Calculated properties

Task: estimate the PBEsol on r2SCAN+rVV10 geometries result for perovskite SrHfO3 with 2 In for Hf and 1 O vacancy in 8 formula units (lowest arrangement found, stress-free, space group Pm, pseudocubic axes a ≤ b ≤ c) (remark: not checked against measurements).
Answer: ⟨Z*_aa⟩ of Sr 2.52 e, site-averaged b-axis Born effective charge of strontium 2.47 e, mean cc component of the Born effective charge tensor of Sr 2.49 e, ⟨Z*_aa⟩ of Hf 5.67 e, site-averaged b-axis Born effective charge of hafnium 5.61 e and mean cc component of the Born effective charge tensor of Hf 5.58 e